Crystal & Space group & Case & Method & Remark & Result \\
\hline
4H-SiC & - & Rh$_{i}$ center, 4H polytype, charge 0, spin 1/2, about C1 symmetry, nucleus: C with 4 Si at 1.81 to 2.03 Å and 1 Rh at 2.18 Å, 3.34 Å from the atom with the most spin & r2SCAN on HSE06 geometries & - & net unpaired spin inside the atomic Voronoi polyhedron 0.036 electrons \\
α-quartz SiO$_2$ & P3$_2$21, #154 & Hf$_{Si}$–Cu$_{i}$ center, charge 0, spin 1/2, about C1 symmetry, nucleus: O with 1 Si at 1.59 Å and 1 Hf at 1.98 Å, 2.64 Å from the atom with the most spin & DFT-HSE06 & this charge is never the stable one & ¹⁷O A$_{iso}$ -39.2 MHz; A$_{dip}$(¹⁷O) (A∥ = A$_{iso}$ + 2A_dip) -13.5 MHz; eQV_zz/h at the ¹⁷O nucleus -2.77 MHz; asymmetry parameter η 0.33; net unpaired spin inside the atomic Voronoi polyhedron 0.098 electrons; s-projected spin magnetization within the atom's PAW sphere 0.005 electrons \\
hydroxylated α-Al2O3(0001), with 15.3 bridging OH per nm² & - & N atom (in C10H24N3W; bonded to 2 C and W) of the adsorbed product of the step O-H* + W(NtBu)2(NMe2)2 → O-W(NtBu)2(NMe2)* + HNMe2, coverage 0.73 per nm² & r2SCAN on r2SCAN+rVV10 geometries & the product may have lower forms & N Bader charge (ground state) -1.26 e; Bader charge of N with the core hole (hole charge included) -1.20 e; core-hole-induced increase in the adsorbate's Bader electron count (overestimates CT) 0.17 \\
amorphous In-Ga-Zn oxide (In:Ga:Zn = 2:1:1) & - & O atom (bonded to 2 In and 1 Zn; to 3 In and 1 Zn without the defect; 2.78 Å from the defect) at an O vacancy with one H 3.4 Å away (charge -1; as H on metal; the missing O was bonded to 3 In and 1 Zn; the metals nearest to the vacant site are Ga at 1.6 Å, In at 1.7 Å, In at 2.4 Å, Zn at 3.0 Å and In at 3.6 Å) & DFT-r2SCAN & such values missed their lab check; a learned potential made the glass; metals trap two of the electrons, and in HSE06 such forms are almost never as stable as charge +1 & C_Q(¹⁷O) 4.78 MHz; electric field gradient asymmetry parameter 0.34 \\
the aqueous cleavage of the Si-N bond of SiF3-NHSi(NH2)3 (a cluster model of silicon nitride) by F⁻ & - & 3 further explicit waters, etchant at 1 mol/L, associative path & ωB97M-V/C-PCM//B3LYP-D4 & this method missed its lab check; ωB97M-V's Si-N barriers are far below those from measured etch rates & Gibbs energy of activation at 25 °C taken as the largest increase from the reactants or any preceding minimum 45.9 kJ mol⁻¹; decadic logarithm of the Eyring–Polanyi rate per bond in s⁻¹ at 25 °C with etchant at 1 mol dm⁻³ 4.7 \\
monatomic chlorine adsorbed on the Si-terminated (112) facet of tetragonal-phase WSi$_2$ after adsorption of 12.9 oxygen atoms per square nanometer & - & slab area 1.24 × 10⁻¹⁴ cm² per cell & r2SCAN+rVV10//rev-vdW-DF2 & the same calculation in rev-vdW-DF2 missed its lab check on clean surfaces; the surface itself rearranges; may include a further rebuilding of the surface & binding energy to the surface (negative if bound) -3.83 eV; change in adsorption energy relative to the clean surface (positive = weaker binding) 0.10 eV \\
initially adsorbate-free W(110) slab with O added at an areal density of 21.2 nm⁻² & - & recoil ejection of O from the surface, PKA: outermost O with 1 O–W bond to the surface, direction: outward normal, cell: 0.85 nm², temperature: 0 K & r2SCAN molecular dynamics & this method missed its lab check on differences between elements' cohesive energies & threshold recoil energy E$_{th}$ 8.94 eV; ratio of threshold recoil energy to frozen-atom removal energy 1.12 \\
β-Si$_3$N$_4$ & P6$_3$/m, #176 & Pb$_{Si}$ center, zero net charge & PBEsol (partly with r2SCAN force constants) + T-matrix & not checked against measurements; this method makes the pure crystal's conductivity far too high & f$_{res}$,min from the phonon scattering phase shifts, sharp or broad resonance 2.4 THz \\
ordered Hf$_{0.5}$Zr$_{0.5}$O$_2$ & Pc, #7 & N$_{i}$ center, N↑ − N↓ equivalent to 1 μB at q = -2 and 0 μB at q = -3 & DD-r2SCAN + one-dimensional multiphonon theory with HSE06 coupling & one charge is never the lowest (negative U); the same atoms are lower as another defect; the host also self-traps holes; from an extrapolated curve; other routes probably dominate; such values missed their lab check badly, and real capture can be far faster & hole capture cross-section σ$_p$ at 300 K via direct multiphonon emission, defect charge q = -3 before capture 3.5e-22 cm² \\
ZnGaInO$_4$ & P2/m, #10 & N$_{O}$–Sn$_{In}$ center, with cation ordering, the In site having 6 O at 2.19 Å on average and the O site 1 Ga + 3 In at 2.15 Å on average, spin moment 1 μB at charge +3 and 2 μB at charge +2, metastable form taken at charge +2 & HSE06 + one-dimensional multiphonon theory & it has rearranged away from the named sites; one charge is never the lowest (negative U); the pair isn't bound at some charges; one vibration describes it poorly; from an extrapolated curve; such values missed their lab check badly, and real capture can be far faster & direct NMP electron capture cross section, 300 K, charge state +3 4.6e-14 cm²; direct NMP electron capture cross section, 150 K, charge state +3 8.6e-16 cm²; nonradiative electron capture coefficient at 300 K, direct multiphonon emission, for a center initially in charge state +3 1.1e-06 cm³/s; E$_σ$ for electron capture near 300 K, initial charge state q = +3 0.11 eV \\
bare (111)B face of InAs reconstructed with 2×2 periodicity & - & reaction In(CH3)3(g) → In(CH3)2* + CH3* (dissociative adsorption) at two atoms of one trimer (bare As and bare As), slab model with a 1.92 nm² lateral cell & HSE06-D3(BJ)//r2SCAN+rVV10 & not checked against measurements; other bonds change too & reaction energy relative to the separated reactants -0.66 eV \\
HfB$_2$ & P6/mmm, #191 & AlB$_2$-type, uniaxial tension along [0001], other stress components relaxed & DFT-r2SCAN & - & effective elastic modulus of the slowest sound wave at tensile strain ε = 25% 60.4 GPa \\
a-InGaZnO (In:Ga:Zn = 2:3:1) & - & In atom (bonded to 6 O; 3.72 Å from the defect) at an O vacancy holding one H (charge +1; as H on metal; the missing O was bonded to 2 In and 2 Ga; nearest metals Ga at 1.9 Å, In at 2.3 Å, Ga at 2.5 Å, In at 2.8 Å and Ga at 3.6 Å) & DFT-r2SCAN & such values missed their lab check, which had only other elements; a learned potential made the glass & nuclear quadrupole interaction constant C_Q(¹¹⁵In) -265 MHz; electric field gradient asymmetry parameter 0.62 \\
regular Si-N bond in the near-interface region of Si$_3$N$_4$ on the polar surfaces of Al$_{0.25}$Ga$_{0.75}$N & - & 1.1 Å into the amorphous Si3N4 from interface 2, the N face, (000-1), of Al0.25Ga0.75N against Si3N4, total charge 0, reaction: Si-N + HF → Si-F + H-N & HISS & one path at one site in one model; the bonds that change differ from those named; may include a change elsewhere in the stack; not checked against measurements & ΔE‡ (forward) 3.08 eV; barrier height for the reverse reaction 3.86 eV; energy of the final state relative to the initial state -0.78 eV \\
gaseous Al(vinyl)Cl2 & - & name: dichloro(vinyl)aluminium & binary-encounter-Bethe (BEB) theory on G0W0 levels//ωB97X-D3(BJ) & this method missed its lab check & peak total electron-impact ionisation cross-section 14.5 Å² \\
gaseous B(SMe)3 & - & name: tris(methanethiolato)borane & G0W0@ωB97X-D3(BJ)//ωB97X-D3(BJ) & - & negative of the energy of occupied level 7 relative to vacuum, counted from the highest, degenerate levels grouped 14.9 eV; negative of the energy of occupied level 8 relative to vacuum, counted from the highest, degenerate levels grouped 15.3 eV; negative of the energy of occupied level 9 relative to vacuum, counted from the highest, degenerate levels grouped 15.8 eV \\